At the SevenNet-l3i5 (machine-learned potential) level, orthorhombic BiSr2CsO5 (No. 71) shows a shear modulus (VRH average) of 40.75 GPa, an aggregate Young's modulus Y (VRH) of 103.3 GPa, a Poisson's ratio (Hill) of 0.267, a longitudinal sound velocity v_l (polycrystalline) of 4.623 km/s, a polycrystalline shear wave velocity of 2.606 km/s and a Debye temperature from elastic wave velocities of 327.2 K. At the rVV10 level, C10F22 (P-1) shows a shear modulus (VRH average) of 6.04 GPa, an aggregate Young's modulus Y (VRH) of 15.92 GPa and a Poisson's ratio (Hill) of 0.318. According to MACE-MPA-0 (machine-learned potential), monoclinic NaScS2O8 (No. 12) has a shear modulus (VRH average) of 21.34 GPa, an aggregate Young's modulus Y (VRH) of 52.71 GPa, a Poisson's ratio (Hill) of 0.235, a longitudinal sound velocity v_l (polycrystalline) of 4.895 km/s, a polycrystalline shear wave velocity of 2.881 km/s and a Debye temperature from elastic wave velocities of 394.5 K. According to MACE-MPA-0 (machine-learned potential), cubic nickel trifluoride (No. 221) (at the lattice parameters of TiF3) (remark: doubtful: a control may not isolate what it is meant to, or may not be quite as described) has a shear modulus (VRH average) of 36.19 GPa, an aggregate Young's modulus Y (VRH) of 85.71 GPa, an elastic stiffness constant C11 of 115.8 GPa, an elastic stiffness constant C12 of 9.91 GPa and an elastic stiffness constant C44 of 27.93 GPa. According to PET-MAD-S 1.6 (machine-learned potential), rhombohedral Al5NPAs3 (No. 160) has a shear modulus (VRH average) of 23.58 GPa, an aggregate Young's modulus Y (VRH) of 64.64 GPa, an elastic stiffness constant C11 of 106.4 GPa, an elastic stiffness constant C12 of 90.95 GPa, an elastic stiffness constant C13 of 42.68 GPa and an elastic stiffness constant C33 of 186.4 GPa. According to PET-MAD-S 1.6 (machine-learned potential), rhombohedral Al5Ga2P4As3 (No. 160) has a shear modulus (VRH average) of 44.04 GPa, an aggregate Young's modulus Y (VRH) of 110.3 GPa, an elastic stiffness constant C11 of 141.1 GPa, an elastic stiffness constant C12 of 44.95 GPa, an elastic stiffness constant C13 of 35.63 GPa and an elastic stiffness constant C33 of 151.9 GPa. According to DFT (PBEsol), tetragonal TiCs2ClBr5 (No. 107) has a shear modulus (VRH average) of 6.30 GPa, an aggregate Young's modulus Y (VRH) of 16.02 GPa, an elastic stiffness constant C11 of 20.95 GPa, an elastic stiffness constant C12 of 5.17 GPa and an elastic stiffness constant C13 of 8.76 GPa. At the MACE-MPA-0 (machine-learned potential) level, Ba2SrAlO (P4/mmm) (on the lattice of Ba2SrInO) shows a shear modulus (VRH average) of 22.30 GPa, an aggregate Young's modulus Y (VRH) of 54.15 GPa, an elastic stiffness constant C11 of 57.32 GPa, an elastic stiffness constant C12 of 13.56 GPa, an elastic stiffness constant C13 of 20.64 GPa and an elastic stiffness constant C33 of 60.73 GPa.